formula & symmetry & method & result \\
\hline
NiPtCuIn & F$\bar{4}$3m, #216 & DFT-r2SCAN & ħω_p 6.93 eV; v$_F$,rms 7.64 ×10⁵ m/s; resistivity–mean free path product (ρλ) 7.83 ×10⁻¹⁶ Ω m² \\
SrAu$_2$In$_2$ & Pnma, #62 & DFT-r2SCAN & ħω_p 3.85 eV; v$_F$,rms 5.80 ×10⁵ m/s; resistivity–mean free path product (ρλ) 20.6 ×10⁻¹⁶ Ω m²; minimum plasma frequency 3.32 eV; ω$_p$,max 4.59 eV; electrical resistivity times electron mean free path (ρ·λ) for transport along the best axis 14.4 ×10⁻¹⁶ Ω m² \\
YPd$_4$CuGa$_2$ & R$\bar{3}$m, #166 & DFT-r2SCAN & ħω_p 5.45 eV; v$_F$,rms 6.21 ×10⁵ m/s; resistivity–mean free path product (ρλ) 11.1 ×10⁻¹⁶ Ω m²; minimum plasma frequency 4.15 eV; ω$_p$,max 5.99 eV; electrical resistivity times electron mean free path (ρ·λ) for transport along the best axis 9.75 ×10⁻¹⁶ Ω m² \\
Fe$_3$Ga & I4/mmm, #139 & DFT-r2SCAN & ħω_p 6.23 eV; v$_F$,rms 6.04 ×10⁵ m/s; resistivity–mean free path product (ρλ) 9.29 ×10⁻¹⁶ Ω m²; minimum plasma frequency 6.13 eV; ω$_p$,max 6.43 eV; electrical resistivity times electron mean free path (ρ·λ) for transport along the best axis 9.15 ×10⁻¹⁶ Ω m² \\
La2AgAu4Zn3 & P-4m2 & DFT-r2SCAN & ħω_p 4.73 eV; v$_F$,rms 5.59 ×10⁵ m/s; resistivity–mean free path product (ρλ) 13.3 ×10⁻¹⁶ Ω m²; minimum plasma frequency 4.02 eV; ω$_p$,max 5.05 eV; electrical resistivity times electron mean free path (ρ·λ) for transport along the best axis 11.5 ×10⁻¹⁶ Ω m² \\
PdAg$_2$Au & F$\bar{4}$3m, #216 & DFT-r2SCAN & ħω_p 6.72 eV; v$_F$,rms 10.7 ×10⁵ m/s; resistivity–mean free path product (ρλ) 11.8 ×10⁻¹⁶ Ω m² \\
Y3SbS & Cmcm & r2SCAN+rVV10 & ħω_p 2.29 eV; v$_F$,rms 3.24 ×10⁵ m/s; resistivity–mean free path product (ρλ) 32.5 ×10⁻¹⁶ Ω m²; minimum plasma frequency 1.88 eV; ω$_p$,max 2.86 eV; electrical resistivity times electron mean free path (ρ·λ) for transport along the best axis 22.5 ×10⁻¹⁶ Ω m² \\
NiSn$_4$ & P4/mmm, #123 & DFT-r2SCAN & ħω_p 7.02 eV; v$_F$,rms 10.4 ×10⁵ m/s; resistivity–mean free path product (ρλ) 10.7 ×10⁻¹⁶ Ω m²; minimum plasma frequency 6.78 eV; ω$_p$,max 7.14 eV; electrical resistivity times electron mean free path (ρ·λ) for transport along the best axis 10.6 ×10⁻¹⁶ Ω m² \\
ordered Hf$_{0.75}$Zr$_{0.25}$N & P6$_3$/mmc, #194 & DFT-r2SCAN & ħω_p 3.95 eV; v$_F$,rms 5.89 ×10⁵ m/s; resistivity–mean free path product (ρλ) 20.3 ×10⁻¹⁶ Ω m²; minimum plasma frequency 3.80 eV; ω$_p$,max 4.24 eV; electrical resistivity times electron mean free path (ρ·λ) for transport along the best axis 19.6 ×10⁻¹⁶ Ω m² \\
TiFe4Al8 & I4/mmm & DFT-r2SCAN & ħω_p 3.53 eV; v$_F$,rms 4.11 ×10⁵ m/s; resistivity–mean free path product (ρλ) 18.4 ×10⁻¹⁶ Ω m²; minimum plasma frequency 2.71 eV; ω$_p$,max 3.88 eV; electrical resistivity times electron mean free path (ρ·λ) for transport along the best axis 15.4 ×10⁻¹⁶ Ω m² \\
SrPdAl$_4$ & Cmcm, #63 & DFT-r2SCAN & ħω_p 4.91 eV; v$_F$,rms 7.87 ×10⁵ m/s; resistivity–mean free path product (ρλ) 16.9 ×10⁻¹⁶ Ω m²; minimum plasma frequency 3.45 eV; ω$_p$,max 6.10 eV; electrical resistivity times electron mean free path (ρ·λ) for transport along the best axis 11.3 ×10⁻¹⁶ Ω m² \\
Y2AuZn3Ga4 & P-4m2 & DFT-r2SCAN & ħω_p 4.97 eV; v$_F$,rms 7.91 ×10⁵ m/s; resistivity–mean free path product (ρλ) 16.4 ×10⁻¹⁶ Ω m²; minimum plasma frequency 4.58 eV; ω$_p$,max 5.15 eV; electrical resistivity times electron mean free path (ρ·λ) for transport along the best axis 15.0 ×10⁻¹⁶ Ω m² \\
BaGa$_2$Al$_4$ & Cmmm, #65 & DFT-r2SCAN & ħω_p 5.63 eV; v$_F$,rms 9.26 ×10⁵ m/s; resistivity–mean free path product (ρλ) 16.0 ×10⁻¹⁶ Ω m²; minimum plasma frequency 4.28 eV; ω$_p$,max 6.32 eV; electrical resistivity times electron mean free path (ρ·λ) for transport along the best axis 12.8 ×10⁻¹⁶ Ω m² \\
BiOTeSe$_2$ & P4/nmm, #129 & DFT-r2SCAN & ħω_p 5.90 eV; v$_F$,rms 14.4 ×10⁵ m/s; resistivity–mean free path product (ρλ) 20.4 ×10⁻¹⁶ Ω m²; minimum plasma frequency 0.29 eV; ω$_p$,max 7.23 eV; electrical resistivity times electron mean free path (ρ·λ) for transport along the best axis 13.6 ×10⁻¹⁶ Ω m² \\
Ni$_9$PdAl$_2$ & P4/mmm, #123 & DFT-r2SCAN & ħω_p 4.32 eV; v$_F$,rms 3.40 ×10⁵ m/s; resistivity–mean free path product (ρλ) 11.0 ×10⁻¹⁶ Ω m²; minimum plasma frequency 3.90 eV; ω$_p$,max 4.51 eV; electrical resistivity times electron mean free path (ρ·λ) for transport along the best axis 9.95 ×10⁻¹⁶ Ω m² \\
Y$_2$Rh$_4$GaGe$_3$ & P$\bar{4}$m2, #115 & DFT-r2SCAN & ħω_p 4.06 eV; v$_F$,rms 4.08 ×10⁵ m/s; resistivity–mean free path product (ρλ) 13.5 ×10⁻¹⁶ Ω m²; minimum plasma frequency 2.84 eV; ω$_p$,max 4.54 eV; electrical resistivity times electron mean free path (ρ·λ) for transport along the best axis 11.1 ×10⁻¹⁶ Ω m² \\
HfNiPdAl & P63mc & DFT-r2SCAN & ħω_p 4.49 eV; v$_F$,rms 4.46 ×10⁵ m/s; resistivity–mean free path product (ρλ) 11.9 ×10⁻¹⁶ Ω m²; minimum plasma frequency 3.66 eV; ω$_p$,max 4.86 eV; electrical resistivity times electron mean free path (ρ·λ) for transport along the best axis 10.2 ×10⁻¹⁶ Ω m² \\
Zn$_2$Sn & Imm2, #44 & DFT-r2SCAN & ħω_p 6.59 eV; v$_F$,rms 11.1 ×10⁵ m/s; resistivity–mean free path product (ρλ) 13.3 ×10⁻¹⁶ Ω m²; minimum plasma frequency 6.10 eV; ω$_p$,max 7.18 eV; electrical resistivity times electron mean free path (ρ·λ) for transport along the best axis 11.7 ×10⁻¹⁶ Ω m² \\
Nb$_6$RhAl & Pm$\bar{3}$, #200 & DFT-r2SCAN & ħω_p 3.06 eV; v$_F$,rms 2.65 ×10⁵ m/s; resistivity–mean free path product (ρλ) 15.9 ×10⁻¹⁶ Ω m² \\
Nb$_4$Ru$_5$In & P4/mmm, #123 & DFT-r2SCAN & ħω_p 3.63 eV; v$_F$,rms 2.94 ×10⁵ m/s; resistivity–mean free path product (ρλ) 12.3 ×10⁻¹⁶ Ω m²; minimum plasma frequency 1.31 eV; ω$_p$,max 4.35 eV; electrical resistivity times electron mean free path (ρ·λ) for transport along the best axis 8.69 ×10⁻¹⁶ Ω m² \\
Y$_5$Sc$_4$ & P6$_3$/mcm, #193 & DFT-r2SCAN & ħω_p 1.33 eV; v$_F$,rms 1.50 ×10⁵ m/s; resistivity–mean free path product (ρλ) 45.0 ×10⁻¹⁶ Ω m²; minimum plasma frequency 1.06 eV; ω$_p$,max 1.76 eV; electrical resistivity times electron mean free path (ρ·λ) for transport along the best axis 27.1 ×10⁻¹⁶ Ω m² \\
RuAl$_{12}$ & Im$\bar{3}$, #204 & DFT-r2SCAN & ħω_p 5.27 eV; v$_F$,rms 8.29 ×10⁵ m/s; resistivity–mean free path product (ρλ) 16.2 ×10⁻¹⁶ Ω m² \\
K3LiHg2F9 & P-3m1 & DFT-r2SCAN & ħω_p 0.89 eV; v$_F$,rms 1.82 ×10⁵ m/s; resistivity–mean free path product (ρλ) 121 ×10⁻¹⁶ Ω m²; minimum plasma frequency 0.53 eV; ω$_p$,max 1.02 eV; electrical resistivity times electron mean free path (ρ·λ) for transport along the best axis 94.2 ×10⁻¹⁶ Ω m² \\
Sc$_5$Sb$_4$S & I4/mmm, #139 & DFT-r2SCAN & ħω_p 2.71 eV; v$_F$,rms 5.03 ×10⁵ m/s; resistivity–mean free path product (ρλ) 34.4 ×10⁻¹⁶ Ω m²; minimum plasma frequency 1.97 eV; ω$_p$,max 3.02 eV; electrical resistivity times electron mean free path (ρ·λ) for transport along the best axis 28.3 ×10⁻¹⁶ Ω m² \\